r2SCAN meta-GGA gives a pair of substitutional tantalum (replacing copper) and interstitial nitrogen atoms in Cu (space group #225) (108-site supercell, pair separation 1.90 Å, 4 common host neighbors, N coordinated by 5 Cu) a minimum N-Cu distance of 1.92 Å.